{"formula": "Si(001)-2×1 with adsorbed H on all spectator sites", "case": "gain peak (mostly the antisymmetric As-H stretch of AsH2 bonded to Ge) in the infrared difference spectrum (after less before, reacting groups only, field normal to the surface, 20 cm-1 line width) of the step AsH3(g) → AsH2* + H* (at the two atoms of one dimer (bare Ge and bare Ge)), cell area 2.4 nm²", "xc": "r2SCAN+rVV10", "remark": "the product may have lower forms", "harmonic wavenumber [cm-1]": 2166}
{"formula": "SiO2(101) (α-cristobalite, 4.9 single silanols/nm²)", "case": "band of the O-H stretch of weakly hydrogen-bonded OH bonded to Hf and Si (one mode per cell) at the reacting site after the step Hf-O-H* + HfCl4 → Hf-O-HfCl3* + HCl (earlier: HfCl4 binds at O-H and loses Cl as HCl, then H2O replaces the grafted group's Cl with OH, releasing HCl (three times)), cell area 1.6 nm²", "xc": "r2SCAN+rVV10", "remark": "such values missed their lab check in r2SCAN+rVV10; the product may have lower forms", "harmonic wavenumber [cm-1]": 3543, "harmonic wavenumber with D in place of H [cm-1]": 2580}
{"formula": "NH2/NH-terminated β-Si3N4(0001) (6.0 NH2 nm⁻², 6.0 NH nm⁻²)", "case": "band of the scissor of NH2 bonded to Si (2 modes per cell) at the reacting site before the step N-H* + SiMe2(NMe2)2 → N-SiMe2(NMe2)* + HNMe2, cell area 1.5 nm²", "xc": "PBEsol", "remark": "such values missed their lab check in r2SCAN+rVV10", "harmonic wavenumber (intensity-weighted mean) [cm-1]": 1442}
{"formula": "alpha-Al2O3", "sg": "R-3c", "case": "substitutional Si impurity at the Al site complexed with a substitutional C impurity at the O site, charge -1, C1 symmetry, local vibrational mode: the highest of 2, mainly a stretch of Si-C", "xc": "RPBE at r2SCAN's lattice", "remark": "its lab check passed, but had no case like this", "harmonic wavenumber [cm-1]": 1130}
{"formula": "monoclinic HfO2", "sg": "P2_1/c", "case": "substitutional In impurity at the Hf site complexed with a substitutional C impurity at the O site, charge +3, at a 3-fold site of O, C1 symmetry, local vibrational mode: the 2nd highest of 3", "xc": "PBEsol at r2SCAN's lattice", "remark": "its lab check passed, but had no case like this; the structure may be metastable in r2SCAN", "harmonic wavenumber [cm-1]": 956}
{"formula": "4H-SiC", "case": "C interstitial complexed with a C interstitial, 4H polytype, charge 0, Cs symmetry, local vibrational mode: the 2nd highest of 7, shared by the defect's C and C", "xc": "HSE06 at r2SCAN's lattice", "harmonic wavenumber [cm-1]": 1398}